{"formula": "the gas-phase dissociative ionization e⁻ + PbOF → PbO + F⁺ + 2 e⁻", "xc": "PBE0-D3(BJ)//ωB97X-D3(BJ)", "remark": "not checked against measurements", "thermochemical reaction threshold ΔE(0 K) [eV]": 20.33}
{"formula": "aqueous complex formation ([Co(H2O)6]^2+ + CN^- = [Co(CN)(H2O)5]^+ + H2O)", "case": "ligand, in any protonation state: cyanide", "xc": "PBE0-D3(BJ)/SMD//B3LYP-D4 with 12 explicit outer waters", "remark": "the same calculation in ωB97M-V/SMD missed its lab check; the method's mean absolute error on like measurements is 2.2 log units", "log10 of the complex formation constant at 25 °C": 9.2}
{"formula": "gas-phase reaction SnCl3(acac) → SnCl3 + acac", "case": "acac: acetylacetonato", "xc": "a collision-limit estimate on CCSD(T)//PBE0-D3(BJ)", "remark": "not checked against measurements", "upper bound on log10(k∞/s⁻¹) at 200 °C": -13.3, "upper bound on log10(k∞/s⁻¹) at 300 °C": -7.4, "upper bound on log10(k∞/s⁻¹) at 400 °C": -3.3}
{"formula": "amorphous InGaZnO_x (In/Ga/Zn molar ratio 2/1/2)", "case": "In atom (bonded to 5 O and 1 H; to 6 O without the defect; 2.18 Å from the defect) at an O vacancy holding one H (charge +1; as H on metal; the missing O was bonded to 1 In, 1 Ga and 1 Zn; nearest metals Ga at 1.8 Å, Zn at 1.9 Å, In at 2.2 Å, In at 3.5 Å and Ga at 3.5 Å)", "xc": "r²SCAN", "remark": "not checked against measurements; a learned potential made the glass; without the cell's charged background, about 0.2 eV higher per unit of positive charge; with the core hole its sign may differ", "initial-state contribution to the In 1s binding energy shift from the average over In atoms in the defect-free film [eV]": 0.15, "In 1s BE shift (initial state only, same atom, defective minus pristine) [eV]": 0.65}
{"formula": "4H-SiC(0001) with bilayer-height steps and H termination away from the reaction site", "case": "reaction SiH2Cl2(g) → SiHCl2* + H* (dissociative adsorption; SiHCl2 goes to the C atom and H to the Si atom) at an atom of a step's edge and the lower terrace's nearest (bare C and bare Si), 2.62 nm² surface cell", "xc": "r2SCAN+rVV10", "remark": "not checked against measurements", "precursor-state adsorption energy before reaction (negative = bound) [eV]": -0.38, "reaction energy relative to the separated reactants [eV]": -3.26}
{"formula": "formation of Ru(CH3C(O)CHC(CH2)O)(acac)2* + H* from Ru(acac)3* on Ru(10-11)", "case": "acac: acetylacetonate", "xc": "harmonic transition-state theory on r2SCAN+rVV10//rev-vdW-DF2", "remark": "the same calculation in rev-vdW-DF2 missed its lab check on barriers; the barrier may be far too high, as the path may not begin at the reactant's lowest pose", "log10 of the reactive sticking coefficient at 300 °C": 0.0}
{"formula": "one added water molecule (whole or as two hydroxyls) in amorphous In-Ga oxide (In:Ga = 1:1)", "case": "at a site beside a void where it rests at charge 0 as two hydroxyls, with O bonded to In at 2.13 Å, In at 2.21 Å, and O bonded to In at 2.13 Å, In at 2.14 Å, Fermi level at the conduction band minimum, against water vapour", "xc": "HSE06", "remark": "a learned potential made the glass; not checked against measurements, and a related check on crystals missed; without dispersion; one site in one model", "formation energy in charge state 0 [eV]": -0.68}
{"formula": "CH3CH2CH2CH2* → CH3CH2CH2CH* + H* on the Si-terminated (10-11) surface of hexagonal MoSi2", "xc": "RPBE//rev-vdW-DF2", "remark": "not checked against measurements", "surface reaction energy ΔE, each adsorbate in its own cell [eV]": -0.06}
{"formula": "wurtzite AlN with Ga on 4.17% of the cation sites and Lu on 4.17% of the cation sites", "case": "stress-free, one quasi-random Al44Ga2Lu2N48 cell, single domain", "xc": "HSE06", "remark": "the same calculation in r2SCAN+rVV10 missed its lab check", "d33 [pm/V]": 6.0, "d31 [pm/V]": -2.5, "d15 [pm/V]": -2.8, "substrate-clamped piezoelectric response d33,f along c [pm/V]": 4.39}
{"formula": "cyclo-BBB adsorbed on Rh(211)", "xc": "r2SCAN+rVV10//rev-vdW-DF2", "remark": "the same calculation in rev-vdW-DF2 missed its lab check; the slab's lower magnetic state isn't used", "ΔE_form (ref. BH3(g) and H2(g)) [eV]": -4.40}
{"formula": "a-InGaZnO4 cooled at a rate of 3 × 10¹² K/s", "case": "Zn atom (bonded to 4 O; 2.91 Å from the defect) at interstitial H (charge +1; as a hydroxyl; nearest metals Zn at 2.4 Å, In at 2.6 Å, In at 2.7 Å, Zn at 2.9 Å and Zn at 3.0 Å)", "xc": "r²SCAN", "remark": "not checked against measurements; a learned potential made the glass; without the cell's charged background, about 0.2 eV higher per unit of positive charge; with the core hole its sign may differ", "initial-state contribution to the Zn 1s binding energy shift from the average over Zn atoms in the defect-free film [eV]": 0.04, "Zn 1s BE shift (initial state only, same atom, defective minus pristine) [eV]": -0.06}
{"formula": "amorphous Al2O3 with 7.2 OH per nm²", "case": "reaction O-H* + AlMe3 → O-AlMe2* + CH4 (AlMe3 = trimethylaluminium), 1.11 nm² cell", "xc": "rev-vdW-DF2//r2SCAN+rVV10", "remark": "r2SCAN+rVV10 missed its lab check on barriers; a lower path may exist; includes a surface proton's move; one patch of a glass that a learned potential made; the slab has a lower form", "activation energy Ea referenced to the adsorbed state [eV]": 0.29}